When Y3PdNiCuAl3 (P-6) is calculated with GGA-PBEsol, the volume per atom is 18.5 Å3/atom.
We ran r²SCAN on RuPt3 (I4/mmm) and found that its volume per atom is 14.8 Å3/atom.
When Al1 Au1 Mg2 Pd1 (C2/c, No. 15) is calculated with HSE, the volume per atom is 18.2 Å3/atom.
When Al1 Ga5 N6 (Cmmm, No. 65) is calculated with r2SCAN+D3(BJ)-ATM, the ΔH_f is -0.43 eV/atom.
We ran PET-OMat-S+D3(BJ) (machine-learned potential) on Cd1 Se2 Te1 Zn2 (P3m1, No. 156) (remark: without LO-TO splitting) and found that its top zone-centre optical mode is 216 1/cm.
Experimentally, Cu2O (Pn-3m) has a band gap of 2.17 eV (0 K, direct). When Cu2O (Cmcm) is calculated with GGA-PBEsol, the computed direct band gap is 1.017 eV.
We ran GGA-PBEsol on Li2 Sn1 Sr1 Te4 (I-42m, No. 121) and found that its θ_D^el is 167.9 K.
We ran PET-OMat-S+D3(BJ) (machine-learned potential) on Cd1 Mg1 Te6 Zn4 (Pmm2, No. 25) and found that its arithmetic mean of the Voigt and Reuss shear moduli is 17.63 GPa, its isotropic Young's modulus in the Voigt–Reuss–Hill (VRH) scheme is 46.78 GPa, its polycrystalline Poisson's ratio ν (Hill average) is 0.326, its speed of sound (longitudinal, polycrystalline) is 3.570 km/s, its shear sound speed (polycrystalline) is 1.813 km/s and its θ_D^el is 194.6 K.
We ran DD-PBE0 on SeF6 (Im-3m) (at 8 GPa) and found that its computed bandgap is 11.10 eV.
When La3 O1 P2 (Immm, No. 71) is calculated with HSE, the computed bandgap is 0.00 eV.
We ran PET-OMat-S (machine-learned potential) on ScTiMn4 (F-43m) (-2% biaxial strain in the (111) plane) and found that its min. optical phonon freq. at Γ (imag. as negative) is 168.9 1/cm.
We ran r²SCAN on Cd5S4Se (Cm) (+4.5% uniaxial strain along [010]) and found that its strain-induced change in total energy is 7.347 meV/atom and its tension-positive uniaxial stress is 2.005 GPa.
We ran PET-OMAD-S+D3(BJ) (machine-learned potential) on Li1 Mg1 P1 (R-3m, No. 166) and found that its volume per atom is 17.1 Å3/atom.
We ran revTPSS on Nb2 Ta1 Zr1 (Fm-3m, No. 225) and found that its volume per atom is 18.8 Å3/atom.
When Au1 Br2 Cl1 K4 (P2/m, No. 10) is calculated with r²SCAN (remark: doubtful), the harmonic average of the effective mass of holes over crystal directions is 1.893 m_e.
When Zn3MoO6 (R3) is calculated with GGA-PBEsol, the ε_s is 28.8.
We ran TPSSh on Pb3 S1 Sn1 Te3 (R3m, No. 160) and found that its computed direct band gap is 0.905 eV.
When As1 Ba1 Co1 O6 (P312, No. 149) is calculated with GGA-PBEsol (remark: without LO-TO splitting), the top zone-centre optical mode is 692 1/cm.
We ran HISS on lead(IV) sulfide (Pnnm, No. 58) and found that its computed direct band gap is 2.000 eV.
When As1 B1 In4 P2 Sb2 (Cm, No. 8) is calculated with r²SCAN, the volume per atom is 26.2 Å3/atom.
When Nb3 Sc1 Zr2 (P-62m, No. 189) is calculated with r²SCAN, the volumetric mass density is 6.778 g/cm³, the ⟨d_NN⟩ is 3.044 Å, the lattice parameter a is 5.308 Å, the lattice constant c is 5.081 Å and the ⟨d⟩ from the Nb site to its 12 NNs is 3.081 Å.
When As1 In1 S3 Se1 (P1, No. 1) is calculated with SevenNet-l3i5 (machine-learned potential), the bulk elastic modulus is 12 GPa.
We ran LDA on Ge1 La2 Ru2 Si1 (P4mm, No. 99) and found that its computed bandgap is 0.00 eV.
When Hf1 Ir2 Zn1 (P4/mmm, No. 123) is calculated with HSEsol+SOC, the volume per atom is 15.0 Å3/atom.